Compound  Case  Theory  Remark  Result
the aqueous cleavage of the Si-Si bond of SiH(OH)2-SiH3 (a cluster model of silicon) by HF  3 further explicit waters, etchant at 1 mol/L, associative path  ωB97M-V/SMD//B3LYP-D4  this method missed its lab check  maximum Gibbs energy rise from the reactants or any minimum to a later transition state at 25 °C 68.4 kJ/mol; decadic logarithm of the Eyring–Polanyi rate per bond in s⁻¹ at 25 °C with etchant at 1 mol dm⁻³ 0.8; log_10 of the per-bond second-order Eyring rate constant (M⁻¹ s⁻¹) at 25 °C in the dilute limit 0.8
the aqueous cleavage of the Si-N bond of Si(OH)3-NHSiH3 (a cluster model of silicon nitride) by F⁻  no further explicit waters, etchant at 1 mol/L, associative path  LC-ωPBE-D3(BJ)/SMD//B3LYP-D4  this method missed its lab check; with so few waters the separated reactants lie too high, so the etchant seems too reactive; ωB97M-V's Si-N barriers are far below those from measured etch rates  maximum Gibbs energy rise from the reactants or any minimum to a later transition state at 25 °C 86.0 kJ/mol; decadic logarithm of the Eyring–Polanyi rate per bond in s⁻¹ at 25 °C with etchant at 1 mol dm⁻³ -2.3
the aqueous cleavage of the Ge-H bond of GeH3-H by F⁻  3 further explicit waters, etchant at 1 mol/L, direct path with no adduct  LC-ωPBE-D3(BJ)/SMD//B3LYP-D4  this method missed its lab check; ωB97M-V's barriers for Ge and SiGe are far above those from measured etch rates  maximum Gibbs energy rise from the reactants or any minimum to a later transition state at 25 °C 174.8 kJ/mol; decadic logarithm of the Eyring–Polanyi rate per bond in s⁻¹ at 25 °C with etchant at 1 mol dm⁻³ -17.8
V-O bond breaking by H<sub>3</sub>PO<sub>4</sub>(aq) in V<sub>2</sub>O<sub>5</sub> modeled as a VO(OH)<sub>2</sub>-OVO(OH)<sub>2</sub> cluster  microsolvated by 3 additional H2O, etchant at 1 M, associative route (new group binds the metal first), not the lowest identified  ωB97M-V/SMD//B3LYP-D4  this method missed its lab check; the metal has fewer neighbors than in many solids, so may react far more easily than its film; the metal may hold too few waters; ωB97M-V's barriers on metals are below measured ones; forms with a further bridge, which can be much lower, were left out  maximum Gibbs energy rise from the reactants or any minimum to a later transition state at 25 °C 51.6 kJ/mol
Si–O bond-breaking step in the wet etching of SiO<sub>2</sub> (modeled by the Si(OSiH<sub>3</sub>)<sub>3</sub>-OH cluster) by aqueous HF with HCl  with 3 extra waters treated explicitly, 1 mol L⁻¹ preassembled etchant, via an associative path other than the lowest path identified  ωB97M-V/C-PCM//B3LYP-D4  this method missed its lab check  maximum Gibbs energy rise from the reactants or any minimum to a later transition state at 25 °C 73.4 kJ/mol
aqueous-phase Si-N cleavage by HF + HCl in Si(OH)<sub>3</sub>-NHSiH<sub>3</sub> (SiN cluster model)  associative reaction path, 1 M etchant as a preformed complex, 3 added explicit waters  LC-ωPBE-D3(BJ)/SMD//B3LYP-D4  this method missed its lab check; ωB97M-V's Si-N barriers are far below those from measured etch rates  maximum Gibbs energy rise from the reactants or any minimum to a later transition state at 25 °C 26.5 kJ/mol; per-bond log10 TST rate (rate in s⁻¹) for 1 M preassociated etchant at T = 25 °C 8.1
the aqueous cleavage of the Si-O bond of Si(OH)3-OH by HF with HCl  3 further explicit waters, etchant at 1 mol/L, its parts already together, an alternative to the lowest path found, associative path  r2SCAN-D4/SMD//B3LYP-D4  this method missed its lab check  maximum Gibbs energy rise from the reactants or any minimum to a later transition state at 25 °C 56.8 kJ/mol
the aqueous cleavage of the P-O bond of PO(OH)2-OPO(OH)2 (a cluster model of phosphosilicate glass) by HF2⁻  3 further explicit waters, etchant at 1 mol/L, an alternative to the lowest path found, associative path  LC-ωPBE-D3(BJ)/SMD//B3LYP-D4  this method missed its lab check  maximum Gibbs energy rise from the reactants or any minimum to a later transition state at 25 °C 94.5 kJ/mol